First-principles data

fluorite-type CoSi2 (Fm-3m), (111) surface, 15.5 Å film; vdW-DF (remark: doubtful: it includes the strain energy of another functional's geometry); E_surf 1.34 J/m2
fluorite CdF₂(110) slab, slab thickness = 9.5 Å; DFT-PBEsol; E_surf 0.59 J/m2